{"compound": "SnTeS₄", "space_group": "No. 10", "system": "shear strain of +3% between the [100] and [010] directions", "method": "LDA", "average electron effective mass [mₑ]": 0.43}
{"compound": "Pd₂TeSeO₆", "space_group": "No. 8", "system": "+1% [010] uniaxial strain", "method": "HSE", "average electron effective mass [mₑ]": 0.84}
{"compound": "BaGa2Se4", "space_group": "Cccm", "system": "+0.75% biaxial strain in the (010) plane", "method": "vdW-DF2", "average electron effective mass [mₑ]": 0.40}
{"compound": "Na₂ReF₆", "space_group": "No. 164", "method": "OFR2", "average electron effective mass [mₑ]": 3.14}